First-principles data

LuNiIn2 in Cmcm (under biaxial strain of +1.2% in the (001) plane) was studied in r²SCAN, where its longest distance from In to its first shell of neighbours equals 3.390 Å and its strain normal to the (001) plane equals -1.396 %.
CrCoF6 in R-3 was studied in HSE, where its largest spin moment on one atom equals 3.311 μB.
Within BEEF-vdW, BaSrZr2O6 in R3m (remark: doubtful) is found to have a hole mass (harmonic mean over directions) of 1.370 m_e.
Be2ZnHg5S8 in C2 was studied in r²SCAN, where its volume equals 21.7 Å³ per atom.